First-principles data

Formula; Space group; Theory; Volume per atom [A^3/atom]
ZrSnS4; P-4m2; DFT (PBEsol); 21.0